Simulation summary

Compound, Space group, System, Functional, Remark, Result
monoclinic K2HfF4BrCl, Cm, at 1.5 GPa, DFT-r2SCAN, -, lowest optical phonon frequency at Γ (imaginary shown as negative) 32.65 cm-1; average electronic part of the relative permittivity 2.471; polarization-averaged long-wavelength refractive index 1.572
As3P, P-1, -, vdW-DF2, -, E_f 0.0 eV atom⁻¹
tetragonal Pt-Sn compound Pt2Sn, I4/mmm, -, DFT-HSE06, -, calculated VBM–CBM gap 0.0 eV
tetragonal Ta-Ir-Pt-Zn compound TaIrPtZn, I-4m2, -, DFT-PBEsol, -, density of electronic states g(E) within roughly 0.4 eV on either side of the Fermi level 0.356 states/eV per atom
orthorhombic Pb2Sb2O4BrCl, Amm2, -1.6% [001] uniaxial strain, DFT-PBEsol, -, lowest optical phonon frequency at Γ (imaginary shown as negative) 59.94 cm-1; average electronic part of the relative permittivity 6.286; polarization-averaged long-wavelength refractive index 2.507
rhombohedral V2CSe2, R-3m, -, rVV10, -, volume 16 A^3/atom
orthorhombic TaRh2B4 (tantalum rhodium boride), Immm, -0.75% [001] uniaxial strain, DFT-HSE06, -, volume 9 A^3/atom
monoclinic Sn3Ge3S3TeSe2, Cm, -, PET-MAD-S 1.6 (machine-learned potential), -, shear sound speed (polycrystalline) 1.898 km s⁻¹; elastic-constant Debye temperature TD 211.3 K
monoclinic Ge3STe2, Cm, -, r2SCAN+rVV10, -, E_f -0.1 eV atom⁻¹
trigonal BaTa2O6 (barium tantalum oxide), P-31m, -, mBJ, doubtful, effective mass of electrons 4.73 m_0
monoclinic Ge2Sn2TeSSe2, Cm, -, SevenNet-0 (machine-learned potential), doubtful: it relaxed to a cell whose proportions differ from the given one's by over 8%, shear sound speed (polycrystalline) 1.204 km s⁻¹; elastic-constant Debye temperature TD 132.2 K
FrRbAg2Te2, P-3m1, -, LDA+SOC, doubtful: the gap is so narrow that the bands may be crossed or inverted, calculated VBM–CBM gap 0.0 eV
tetragonal CsLiZnS2 (cesium lithium zinc sulfide), I-4m2, -, HSE06+BSE, -, refractive index at 589 nm including excitonic effects 2.315
Lu4C2SSe, P-6m2, -, DFT-PBEsol, -, lowest optical phonon frequency at Γ (imaginary shown as negative) 52.67 cm-1
YAuGa, P63/mmc, -, DFT-PBEsol, -, E_f -0.9 eV atom⁻¹
tetragonal Cs2CaH4 (cesium calcium hydride), I4/mmm, -, DFT-HSE06, -, calculated VBM–CBM gap 4.1 eV